First-principles data

PdBi2 [Fm-3m] / DFT (PBEsol) / bulk modulus 87 GPa
pyrochlore lead pyrotantalate [Fd-3m] / r²SCANh / calculated min. direct gap 2.57 eV / calculated band gap with SOC 2.49 eV / ρ_calc 9.64 g/cm^3 / decomposition energy ΔE_d (compound minus competing phases) 76 meV per atom
Hg4Sn23 [I-43m], (1 0 0) surface plane / r²SCAN+rVV10 / work function 4.48 eV
Ca2Pt3O8 [R-3m], temperature: 300 / Boltzmann equation in r²SCAN / BTE-calculated mean phonon thermal conductivity κ_ph at 300 K using the r²SCAN functional 26.84 W/(m·K) / lattice thermal conductivity along the least conductive direction at 300 K (r2SCAN) 16.1 W/(m·K) / κ_L,max/κ_L,min at 300 K (r2SCAN, BTE) 2.01 / mean relative phonon linewidth at 300 K (BTE, r2SCAN) 0.66 % / relative coherence contribution to the lattice thermal conductivity at 300 K (BTE, r2SCAN) 0.81 %
Hg5CdS6 [C2], anion: S / HSE06 hybrid DFT / reaction energy for hydrolysis to H2S 0.75 eV per H₂O
Cu3Se4 [P-3m1] / r²SCAN+rVV10 / formation energy -0.07 eV per atom
CoSi3 [P-3m1] / r2SCAN meta-GGA / bulk modulus 149 GPa
BaAg2GeS4 [I-42m], (211) surface / r2SCAN meta-GGA / surface energy 0.48 J/m²
ZrNi2B2C [I4/mmm], (1 1 0) surface plane, without spin polarization / r2SCAN meta-GGA / surface energy 2.11 J/m²
C11b tungsten disilicide / r2SCAN meta-GGA / ρ_calc 9.90 g/cm^3 / decomposition energy ΔE_d (compound minus competing phases) -101 meV per atom / cohesive energy 6.08 eV per atom / total DOS at the Fermi energy 0.06 per eV per atom; vs observed: density = 9.86 g/cm³
RbFeO2 (rubidium ferrite) [P4_12_12] / r²SCAN+U / net spin moment 0.00 μB/atom
PbSnO4 [Cmmm] / HSE06 hybrid DFT / volume per atom 12.9 Å^3/atom
InSn2Se4 [R-3m] / optB86b-vdW / net spin moment 0.00 μB/atom
Ta3W2B12 [R-3m] / r²SCAN, harmonic / r2SCAN frequency of the lowest optical mode at Γ (negative values denote imaginary frequencies) 135 cm-1 / r2SCAN maximum zone-center phonon frequency without the nonanalytic correction 912 cm-1 / ω_min at cell-doubling q-points (r2SCAN, negative if imaginary) 86 cm-1 / phonon ω_min (r2SCAN, negative if imaginary, else 0) 0 cm-1 / highest r2SCAN phonon frequency 929 cm-1 / phonon DOS centroid (r2SCAN) 505 cm-1
TiSnF6 [R-3] / r2SCAN meta-GGA / volume per atom 15.8 Å^3/atom
Ag3Zn5Al3 [P3m1] / phonons alone in r²SCAN, at 300 K / electronic mean free path ℓ at T = 300 K calculated with r²SCAN 12.4 nm
Sc2ZrO5 [Cmcm], temperature: 300 / r2SCAN meta-GGA / c-axis lattice thermal conductivity at 300 K from the Boltzmann transport equation with r2SCAN 14.46 W/(m·K)
Tl2SiTe4 [Pnma] / r²SCAN+rVV10 / shear modulus G 11 GPa / E 29 GPa
Li2MgSn2Te4 [R-3m] / r²SCAN+rVV10 / shear modulus G 20 GPa / E 51 GPa
NaCuO2 (sodium cuprate(III)) [P2_1/c] / r²SCAN+U / calculated E_gap 1.34 eV
BaMgAsH [P4/nmm] / r2SCAN meta-GGA / formation energy -0.99 eV per atom
WAs2Te2 [R3m] / r²SCAN+rVV10 / volume per atom 25.6 Å^3/atom
Sn5P12S5 [P2_1] / r²SCAN+rVV10 / volume per atom 22.5 Å^3/atom
TlYTe2 [R-3m] / HSE06 hybrid DFT / calculated min. direct gap 1.92 eV / calculated band gap with SOC 0.90 eV
3R-LaCuO2 / r2SCAN meta-GGA / ρ_calc 5.38 g/cm^3 / decomposition energy ΔE_d (compound minus competing phases) 19 meV per atom / cohesive energy 5.87 eV per atom
MgB12C2 [Imma] / r2SCAN meta-GGA / shear modulus G 227 GPa / E 514 GPa
NaCa3Ni4H12 [Im-3m] / r2SCAN meta-GGA (remark: the magnetic order is undecided) / largest atomic magnetic moment 0.13 μ_B / magnetic polarization J 0.00 T / abs((N_↑ − N_↓)/(N_↑ + N_↓)) at E_F 0.00 % / energetic preference for ferromagnetism over the lowest-lying alternative ordering 0.0 meV per magnetic atom
Tl2Hg4AlBr3Cl6 [P-1] / HSEsol (remark: without LO-TO splitting) / highest Γ-point phonon frequency 525 cm-1
ThMnB4 [Pbam], (0 4 1) surface plane / r2SCAN meta-GGA / work function 3.49 eV
TiFe3Co8Al4 [Pm-3m] / r2SCAN meta-GGA / formation energy -0.43 eV per atom
SiP (silicon phosphide) [Cm] / r2SCAN meta-GGA / net spin moment 0.00 μB/atom
In5Al4P9 [I-4m2] / r²SCAN+rVV10 / volume per atom 23.1 Å^3/atom